Calculated properties

## cubic NTaTi3 (Pm-3m)
LDA (VWN)+SOC results
DOS near E_F (about ±0.2 eV): 0.603 states/eV per atom

## tetragonal Au4In2La5Y (I4mm), on the lattice of La5YAu4Ag2
r²SCAN+SOC results
remark: doubtful: the average over energy may be far from the value at the Fermi level itself, and can even change the other way
DOS near E_F (about ±0.4 eV): 0.756 states/eV per atom